{"formula": "Sc6C2O3N", "sg": "C2/m, No. 12", "xc": "r2SCAN", "Fermi-level density of states [per eV per atom]": 0.15}
{"formula": "Y2CoRh", "sg": "P4/mmm, No. 123", "xc": "r2SCAN", "largest sphere-integrated spin magnetisation [Bohr magnetons]": 1.49}
{"formula": "SrNiF4", "sg": "P21/c, No. 14", "xc": "r2SCAN+U", "nearest-neighbour Ni–F distance [Å]": 1.98, "nearest-neighbour Sr–F distance [Å]": 2.39}
{"formula": "Ca2GaN", "sg": "P21/m, No. 11", "xc": "r2SCAN", "bare plasma frequency ω_pl [eV]": 3.72, "√⟨v_F²⟩ [×10⁵ m/s]": 6.13, "bulk resistivity × electron mean free path [×10⁻¹⁶ Ω m²]": 24.4, "minimum plasma energy ħω_p [eV]": 0.49, "largest principal plasma frequency [eV]": 5.62, "resistivity–mean free path product along the best axis [×10⁻¹⁶ Ω m²]": 11.0}
{"formula": "C11H17NO3", "sg": "P1", "xc": "r2SCAN+rVV10", "conduction-band effective mass [mₑ]": 7.40}
{"formula": "La2SbO5F", "sg": "P21/c, No. 14", "xc": "r2SCAN shifted to the HSE06 gap", "direct-transition absorption onset at α = 1 × 10⁴ cm⁻¹ [eV]": 5.82, "theoretical offset of the absorption onset above the band gap [eV]": 0.18, "direct-transition absorption onset at α = 10 × 10⁴ cm⁻¹ [eV]": 6.04, "589 nm absorption coefficient due to k-conserving transitions [per μm]": 0.00, "ideal solar cell efficiency for a 0.5 μm thick absorber with direct absorption only [%]": 0.0}
{"formula": "C10H12CdN4O4", "sg": "P-1", "xc": "r2SCAN+rVV10", "hole DOS effective mass [mₑ]": 18, "effective density of states in the valence band at 300 K [per cm³]": 1.9e+21, "splitting of the top two valence bands [eV]": 0.07}
{"formula": "BaCu4VO(PO4)4", "sg": "P4212, No. 90", "xc": "r2SCAN+U", "mean Bader effective charge Q_B of Ba [e]": 1.74, "mean Bader effective charge Q_B of Cu [e]": 1.29, "mean Bader effective charge Q_B of V [e]": 2.21, "mean Bader effective charge Q_B of P [e]": 3.88, "mean Bader effective charge Q_B of O [e]": -1.45}
{"formula": "RbCeIn2I6", "sg": "R3, No. 146", "xc": "r2SCAN+U", "effective density of states in the valence band at 300 K [per cm³]": 1.7e+19, "energy separation to the next valence band of the same spin [eV]": 0.45, "energy distance to the opposite-spin VBM [eV]": 0.01}
{"formula": "Cs2U3RuO12", "sg": "R-3m, No. 166", "xc": "r2SCAN", "average Bader volume of Cs [Å³]": 40.1, "average Bader volume of U [Å³]": 14.3, "average Bader volume of Ru [Å³]": 10.6, "average Bader volume of O [Å³]": 15.8}
{"formula": "CsRu(AsO4)2", "sg": "P-3, No. 147", "xc": "r2SCAN", "nearest-neighbour As–O distance [Å]": 1.63, "nearest-neighbour Ru–O distance [Å]": 1.94, "nearest-neighbour Cs–O distance [Å]": 3.16}
{"formula": "SrCrMnP2", "sg": "I-4m2", "xc": "r2SCAN", "main component V_zz of the EFG tensor at Sr [×10²¹ V/m²]": -1.72, "asymmetry parameter η of the Sr EFG tensor": 0.00, "Sr quadrupolar coupling constant C_Q (absolute value) [MHz]": 12.7, "highest NQR transition frequency for Sr [MHz]": 2.12, "main component V_zz of the EFG tensor at Cr [×10²¹ V/m²]": 2.07, "asymmetry parameter η of the Cr EFG tensor": 0.00}